One impact of a neutral 25 eV Kr atom on amorphous SiO2 with a free OH surface concentration of 1.4 × 10¹⁴ cm⁻² (incident along the normal, aimed at a point 0.1 Å from the highest Si atom, on a line that passes 1.28 Å from O at the top and 1.96 Å from H 0.1 Å above the top, slab at 0 K) was studied in r2SCAN+rVV10 on r2SCAN geometries (remark: not checked against measurements; one trajectory, not a mean; a learned potential made the glass), where its lasting energy change (of the relaxed slab and whatever left it, at rest, over the untouched slab and the free projectile) equals 3.44 eV.

Within hybrid DFT (HSE06), interstitial H near the interface of Al2O3 on As-terminated GaAs(001) (3.5 Å into the amorphous Al2O3 from interface 2, the lower As-terminated (001) face of GaAs against Al2O3, bonded to 1 O at charge +1, bonded to 1 Al at charge -1) (remark: one site in one model; its depth differs with its charge; this method missed its lab check; includes rebonding) is found to have a mass-weighted displacement ΔQ between the charge states (+1/-1) of 9.6 amu^½ Å.

A Ga atom (bonded to 4 O at 1.78 to 1.87 Å) in amorphous gallium-zinc oxide (2:1 Ga:Zn) (defect-free, quenched sample 8) was studied in DFT (r2SCAN) (remark: such values missed their lab check; a learned potential made the glass), where its quadrupole coupling C_Q of ⁷¹Ga equals 14.7 MHz and its field-gradient asymmetry η equals 0.07.

Within DFT (r2SCAN), interstitial W in monoclinic HfO2 (P21/c) (net spin 0 μB at charge +4 and 1 μB at charge +3) (remark: the spin is unsure; a lower electronic state was found; the host also self-traps holes; such barriers missed their lab check, and real ones can be far lower) is found to have a classical capture barrier from the configuration-coordinate curves (hole capture at charge +3) of 0.14 eV and a Marcus capture barrier (hole capture at charge +3) of 0.13 eV.

Within DFT (r2SCAN), the B_Ga–F_i center in wurtzite gallium mononitride (charge 0, C1 but nearly Cs symmetry, local vibrational mode: the 5th highest of 7, in a phonon gap) (remark: its lab check passed, but had no case like this) is found to have a harmonic wavenumber of 471 cm-1 and a harmonic wavenumber (¹⁰B in place of ¹¹B at the defect's B) of 474 cm-1.

Within r2SCAN on HSE06 geometries, F on O's site next to Y on Al's site in alpha-Al2O3 (R-3c) (charge 0, spin 1/2, about C1 symmetry, nucleus: Y with 6 O at 2.08 to 2.97 Å and 1 F at 2.12 Å, part of the defect and with the most spin) (remark: this charge is never the stable one) is found to have a net spin on the atom (in its Voronoi cell) of 0.311 electrons.

A Zn atom (with a share of the trapped electrons; neighbours O at 1.98, 2.01 and 2.09 Å; nearest metal Ga at 2.46 Å; 1.54 Å from the defect) at an O vacancy (charge 0; the missing O was bonded to 1 Ga and 2 Zn; nearest metals Ga at 1.5 Å, Zn at 1.5 Å, Zn at 1.9 Å, Ga at 3.0 Å and Zn at 3.3 Å) in amorphous gallium-zinc oxide (1:2 Ga:Zn) was studied in DFT (r2SCAN) (remark: not checked against measurements; a learned potential made the glass; with the core hole its sign may differ), where its initial-state Zn 1s binding-energy shift (relative to its element's mean in the defect-free film) equals 0.40 eV and its initial-state Zn 1s binding-energy shift (relative to the same atom without the defect) equals 0.73 eV.

the reaction NiCp2* → Ni(Cp)* + (Cp)* on Al-terminated Ni2Al3(10-11) was studied in harmonic transition-state theory on rev-vdW-DF2 (remark: this method missed its lab check on barriers; DFT didn't follow the whole path; the saddle is mainly another motion than the bond's breaking), where its log10 of the forward rate constant in s⁻¹ (200 °C) equals 2.4, its log10 of the forward rate constant in s⁻¹ (300 °C) equals 4.3, its log10 of the forward rate constant in s⁻¹ (400 °C) equals 5.6, its log10 of the backward rate constant in s⁻¹ (300 °C, per site at unit coverages) equals -23.2 and its log10 of the reaction probability per collision from the gas (300 °C) equals 0.0.

A Ga atom (bonded to 4 O; 3.99 Å from the defect) at interstitial H (charge -1; as H on metal; nearest metals In at 1.8 Å, In at 2.2 Å, Zn at 2.4 Å, Ga at 3.1 Å and Ga at 3.3 Å) in InGaZnO4 (amorphous) was studied in LAK on r2SCAN geometries (remark: such values missed their lab check; a learned potential made the glass; usually not the lowest form at this charge; includes a lasting rearrangement of the glass), where its quadrupole coupling C_Q of ⁷¹Ga equals -17.8 MHz.

Within rev-vdW-DF2//r2SCAN+rVV10, the reaction I(g) → I(surface) on initially bare Ir(100), after adsorbing 3.4 I per nm² (1.18 nm² cell) (remark: r2SCAN+rVV10 missed its lab check) is found to have a mean reaction energy (from zero up to this coverage) of -3.44 eV.

Within r2SCAN on r2SCAN+rVV10 geometries, the reaction Hf-O + H2 → Hf-H + H-O of one molecule with one Hf-O bond in amorphous phase of Hf2Si2O5N2 (at one 1.96 Å bond picked for a low transition state, with the attacked Hf bonded to 4 O and 2 N, and the leaving O to 1 Si and 1 Hf at an angle of 131° to the bond) (remark: the same calculation in r2SCAN+rVV10 missed its lab check on reaction energies; a learned potential made the glass; other bonds change too; the search is unsure in glasses with a metal; the attacked bond doesn't fully break) is found to have a reaction energy (from the free gas and the empty glass, negative if favourable) of 0.95 eV.

Within rev-vdW-DF2, the reaction Zr(C2H4)Cp2Cl* → ZrCp2Cl* + C2H4* on Al-terminated D023-ZrAl3(110) (remark: a lower path, on which other bonds change too, may exist; the barrier may be far too high, as the path may not begin at the reactant's lowest pose) is found to have a Zr-C distance in the transition state (breaking bond) of 3.23 Å, a magnitude of the transition state's imaginary frequency (rigid slab) of 30 cm-1, a net Bader charge on the adsorbate in the transition state of -1.20 e and a zero-point correction to the forward barrier of -0.04 eV.

an O vacancy with added 2 H near the interface of orthorhombic Hf0.5Zr0.5O2(100) on amorphous SiO2 (5.9 Å into the orthorhombic Hf0.5Zr0.5O2 from interface 1) was studied in TASK (remark: one site in one model; a metastable level in HSE06; the same calculation in HSE06 missed its lab check), where its transition level above valence band of orthorhombic Hf0.5Zr0.5O2 (+2/+1) equals 4.24 eV and its transition level above valence band of orthorhombic Hf0.5Zr0.5O2 (+1/0) equals 1.49 eV.

layered hexagonal (held flat) Zn0.67Mg0.33O with S on 8.33% of the anion sites (stress-free, one quasi-random Zn32Mg16O44S4 cell) was studied in r2SCAN+rVV10, where its mean Bader charge of Zn equals 1.26 e, its mean Bader charge of Mg equals 1.74 e, its mean Bader charge of S equals -1.04 e and its mean Bader charge of O equals -1.45 e.

gaseous SiH2I (name: iodosilyl radical) was studied in G0W0@ωB97X-D3(BJ)//ωB97X-D3(BJ) (remark: not checked against measurements), where its binding energy of occupied level 1 (counted from the highest, with levels of like energy grouped) equals 8.7 eV, its binding energy of occupied level 2 (counted from the highest, with levels of like energy grouped) equals 10.1 eV, its binding energy of occupied level 3 (counted from the highest, with levels of like energy grouped) equals 10.3 eV, its binding energy of occupied level 4 (counted from the highest, with levels of like energy grouped) equals 10.8 eV, its binding energy of occupied level 5 (counted from the highest, with levels of like energy grouped) equals 12.0 eV and its binding energy of occupied level 6 (counted from the highest, with levels of like energy grouped) equals 12.3 eV.

Within RPBE, Ti substituting for Al at the coincidence interface of RuAl(110) with N-terminated TiN(111) (one solute atom per 1.64 nm², matched at 13:21 surface cells, rotated by 11.3°, TiN strained by 1.7% and -1.2%) (remark: not checked against measurements; an idealized interface, with no sites tried inside the TiN) is found to have a segregation energy from a substitutional site in bulk RuAl (negative if bound) (most stable site) of -0.76 eV.

the reaction Mo((CH3)3CN)2(N(CH3)2)2* → Mo((CH3)3CN)2(N(CH3)2)* + N(CH3)2* on Mo/Si-terminated tetragonal MoSi2(110) was studied in optB88-vdW//rev-vdW-DF2 (remark: this method puts whole depositions too far uphill), where its reaction energy (each species adsorbed separately) equals -0.99 eV.

Within DD-PBE0 on HSE06 geometries, Ge on Si's site next to S on Si's site in diamond cubic Si (Fd-3m) (charge +1, spin 1/2, about C3v symmetry, nucleus: Ge with 3 Si at 2.36 Å, part of the defect and with the most spin) (remark: the isotropic part lacks core polarization) is found to have an isotropic ⁷³Ge hyperfine coupling a of -31.5 MHz and an axial ⁷³Ge hyperfine coupling b (A∥ = a + 2b) of -15.3 MHz.

Within hybrid DFT (HSE06), P on C's site next to interstitial C in 4H-SiC (P63mc) (on the quasi-cubic site of C, net spin 0 μB at charge +3 and 1 μB at charge +2, in a metastable form at charge +3) (remark: it has rearranged away from the named sites; the pair isn't bound at some charges; the carrier changes its orbital on the way; one vibration describes it poorly; such barriers missed their lab check, and real ones can be far lower) is found to have a Marcus capture barrier (electron capture at charge +3) of 1.40 eV, a classical capture barrier from the configuration-coordinate curves (hole capture at charge +2) of 0.10 eV and a Marcus capture barrier (hole capture at charge +2) of 0.05 eV.

the reaction Ti(N(CH3)2)2Cl2* → Ti(CH3NCH2)(N(CH3)2)Cl2* + H* on Al-terminated Al3Ti(110) precovered with 5.0 C2H5 per nm² (1.4 nm² cell) was studied in r2SCAN+rVV10//rev-vdW-DF2 (remark: the same calculation in rev-vdW-DF2 missed its lab check on clean surfaces' barriers; the barrier may be too high, as the path starts above the reactants' lowest state; the program warned about an electronic state; the layer rearranges into a higher form than its reference, and a lower one may exist), where its activation barrier from the adsorbed reactant equals 2.11 eV and its energy of the transition state relative to the gas-phase reactant equals 1.56 eV.

Within harmonic transition-state theory on optB88-vdW//rev-vdW-DF2, the reaction HCOOH* → CHOH* + O* on Mo(110) precovered with 2.7 N(CH3)2 per nm² (1.12 nm² cell) (remark: the same calculation in rev-vdW-DF2 missed its lab check on clean surfaces' barriers; the barrier may be too high, as the path starts above the reactants' lowest state; any barrier to entering the layer is left out) is found to have a log10 of the reaction probability per collision from the gas (300 °C, if the layer doesn't block it) of 0.0.

Within PW6B95-D3(BJ)//ωB97X-D3(BJ), the reactant complex of the gas-phase protolysis ScCp2Cl + CH3CH2OH → Sc(CH3CH2O)Cp2 + HCl (singlet) (remark: not checked against measurements) is found to have an enthalpy at 298 K relative to the separated reactants of -83.2 kJ/mol.

The Tc_Ti defect in rutile titanium(IV) oxide (charge +2, spin 1/2, about C2 symmetry, nucleus: Tc with 6 O at 1.74 to 2.12 Å, part of the defect and with the most spin) was studied in hybrid DFT (HSE06) (remark: transition-metal guests' couplings missed their lab check; the orbital term is left out, and may be large), where its axial ⁹⁹Tc hyperfine coupling b (A∥ = a + 2b) equals -141 MHz.

Within PBEsol ΔSCF on r2SCAN+rVV10 geometries, an O atom (bonded to 3 Pt of the surface) of adsorbed atomic O on pristine Pt(111) (coverage 0.94 per nm²) (remark: not checked against measurements) is found to have a core-level O 1s binding-energy shift (relative to O bonded to 2 H in gaseous H2O, after adding the adsorbate-free surface's work function) of -3.78 eV.

Within one-shot HSE06 on r2SCAN+rVV10 orbitals and geometries, a free-standing (11-20) film of 10 cation layers cut from wurtzite (P63mc) ZnO (with 1 × (O replaced by 2 Cl) on each face per 29 Å² cell) (remark: this method missed its lab check; the k-mesh can miss a band edge) is found to have an ionisation energy (from the bulk band edge, mean of both faces) of 7.59 eV.

Within DFT (r2SCAN), cleavage fracture on (111) planes in lead monoselenide (Fm-3m, cubic) (cut between atomic planes 1.78 Å apart, with Se outermost on one side and Pb on the other) is found to have a largest atomic magnetic moment (at a rigid opening of 2.6 Å) of 0.20 μB and a largest atomic magnetic moment (at a rigid opening of 3.6 Å) of 0.27 μB.

Within rev-vdW-DF2, Si2Cl6 on the Ni-terminated (100) surface of δ-Ni2Si (axes b < a < c) bearing 1.9 CH2CHCH2 species per nm² (1.05 nm² cell) is found to have a shortest bond from adsorbate Cl to surface Ni of 2.31 Å, a longest Cl-Si bond length within the adsorbate of 2.10 Å and a Si-Si bond length within the adsorbate of 2.35 Å.

Within ωB97M-V//ωB97X-D3(BJ), the reactant complex of the gas-phase ligand exchange SiBr4 + AlI3 → SiBr3I + AlBrI2 (singlet) (remark: not checked against measurements) is found to have an enthalpy at 298 K relative to the separated reactants of -27.1 kJ/mol.

Within r2SCAN+rVV10//rev-vdW-DF2, the deposition of HfSi(s) from HfBr4(g) and 3 SiH3N(CH3)2(g), releasing 3 HN(CH3)2(g), 2 SiBr2(g) and 3 H2(g) (remark: this method missed its lab check, putting depositions too far uphill) is found to have an electronic reaction energy of 4.81 eV, a reaction free energy with each gas at 1 bar (200 °C) of 2.42 eV, a reaction free energy with each gas at 1 bar (300 °C) of 1.92 eV and a reaction free energy with each gas at 1 bar (400 °C) of 1.43 eV.

Within harmonic transition-state theory on r2SCAN+rVV10//rev-vdW-DF2, the reaction Ru(CH2CHCH2)2(cod)* → Ru(CH2CHCH2)(cod)* + CH2CHCH2* on Ru(0001) precovered with 7.5 NH per nm² (1.59 nm² cell, cod: 1,5-cyclooctadiene) (remark: the same calculation in rev-vdW-DF2 missed its lab check on clean surfaces' barriers; the layer has a lower arrangement that the search missed; may be too fast, as any rise to the separated fragments isn't counted) is found to have a log10 of the forward rate constant in s⁻¹ (200 °C) of -0.6, a log10 of the forward rate constant in s⁻¹ (300 °C) of 1.9, a log10 of the forward rate constant in s⁻¹ (400 °C) of 3.6 and a log10 of the reaction probability per collision from the gas (300 °C, if the layer doesn't block it) of -6.2.

Within r2SCAN+rVV10, F adsorbed on clean Rh(100), coverage 0.9 nm⁻² (1.15 nm² cell) (remark: its electronic state is in doubt) is found to have a mean Bader charge before the modification (surface Rh bonded to 1 F of the added atoms) of -0.04 e, a mean Bader charge after the modification (surface Rh bonded to 1 F of the added atoms) of 0.21 e, a mean length of the intact back bonds to Rh before the modification (surface Rh bonded to 1 F of the added atoms) of 2.650 Å and a mean length of the intact back bonds to Rh after the modification (surface Rh bonded to 1 F of the added atoms) of 2.685 Å.

Within ωB97M-V/SMD//B3LYP-D4, the first transition state in the aqueous oxidation of the Si-C bond of Si(OH)2F-CH2SiH3 (a cluster model of SiC or SiCO) by peracetic acid (3 further explicit waters, etchant at 1 mol/L, multistep oxidation; at this point: Si-O forms and H transfer) is found to have a Si-C Wiberg bond order (bond to the leaving group) of 0.76, an intrinsic atomic orbital charge on the central Si of 1.84 e, an intrinsic atomic orbital charge on the leaving C of -1.13 e and a Si-O Wiberg bond order (forming bond) of 0.26.